Simulation summary

Formula; Space group; System; measured; Functional; Remark; Result
AgCuBa2F12; C2/m; -; -; r2SCAN; -; atomic volume 14.2 Å^3/atom
GeSc2Te4; I-4m2; (100) surface plane, 14.6 Å film; -; HSE06; -; CBM depth below vacuum 3.97 eV
Bi2CuKCs4; R-3m; -; -; r2SCAN; -; enthalpy of formation -0.39 eV/atom
Na2RbSbO4; I-42m; (100) surface plane, 11.9 Å film; -; HSE06; -; computed energy band gap 4.18 eV
PtRuW2; I4/mmm; (100) surface plane, 7.8 Å film; -; r2SCAN+SOC; doubtful; DOS within ~0.2 eV of EF 0.867 states/eV per atom
Hf3C2N; C2/m; -; -; PBEsol; -; atomic volume 11.9 Å^3/atom
Ga3Al2N3P2; R3m; (11-20) surface, 5.1 Å film; -; r2SCAN; -; ionization potential (IP) 5.30 eV
GaMgSrGe2; I-4m2; neutral magnesium-site vacancy (V_Mg), 25-atom cell, from the pure elements; -; r2SCAN; -; energy of formation 1.22 eV
Zn5Pd2Ir; I4/mmm; (100) surface plane, 7.8 Å film; -; r2SCAN; doubtful; DOS within ~0.2 eV of EF 0.416 states/eV per atom
Rb3PtH5; P4/mbm; neutral Rb vacancy (8-fold site), 36-atom cell, from the pure elements; -; PET-OMat-S (machine-learned potential); -; energy of formation 1.54 eV
VCoPtPd; I-4m2; -; -; PBEsol; doubtful; incompressibility 232 GPa
ordered W0.5Mo0.5O2; C2/m; indium on the molybdenum site (In_Mo), 1 in 6; -; r2SCAN; -; "a 14.79 Å; cell length b 2.888 Å; cell parameter along the c axis 10.84 Å; doped-site bond distance d_avg, averaged over the 6 nearest neighbours 2.150 Å; volumetric strain based on volume per atom 5.235 %"
NbLiTe2; P6_3/mmc; titanium on the niobium site (Ti_Nb), 1 in 8; -; PBEsol+U; -; "computed largest energy gap near the Fermi level 0.407 eV; computed ε(lowest unoccupied) − ε(highest occupied) 0.000 eV"
AlPd; -; (110) surface slab, about 10 Å thick, with In for the outermost Al; -; rMS-RPBEl; doubtful; DOS within ~0.2 eV of EF 0.426 states/eV per atom
Pt3TaCa2Ge4; C222; aluminum on the germanium site (Al_Ge) (site 3 of 3), 1 in 12; -; r2SCAN; -; DOS within ~0.4 eV of EF 0.416 states/eV per atom
PtHf6P2; P-62m; (10-10) surface plane, 12.7 Å film; -; PBEsol; -; DOS within ~0.2 eV of EF 0.893 states/eV per atom
stibnite (antimony sulfide); -; platinum on the antimony site (Pt_Sb) (3-fold site), 1 in 16; undoped Sb2S3 (Pnma): band gap 1.7 eV (0 K); LDA; -; "computed largest energy gap near the Fermi level 0.813 eV; computed ε(lowest unoccupied) − ε(highest occupied) 0.000 eV"
ZnCdMgSe3; Cm; -; -; r2SCAN+D4; -; "computed largest energy gap near the Fermi level 1.924 eV; computed ε(lowest unoccupied) − ε(highest occupied) 1.924 eV"
NiCo3Si8; P4/mmm; -; -; r2SCAN; -; DOS within ~0.4 eV of EF 0.262 states/eV per atom
La2AlSi; Pmc21; (010) surface, 18.2 Å film; -; HSE06; -; computed energy band gap 0.00 eV
ordered In0.6Al0.4As0.2Sb0.8; C2; -; -; PBEsol; -; minimum optical phonon frequency ω_min at the Γ point (imaginary modes negative) 51.70 1/cm
AuY2P2O; C2/m; -; -; PBEsol; -; DOS within ~0.4 eV of EF 0.110 states/eV per atom
SnPt11Al4; P4/mmm; middle pair; -; r2SCAN; -; "DOS within ~0.4 eV of EF 0.235 states/eV per atom; defect pairing energy (negative when pairing is favourable) 0.629 eV"
Ru3RhAl4; P4/mmm; (110) surface, 8.4 Å film; -; r2SCAN; -; work function Φ 4.77 eV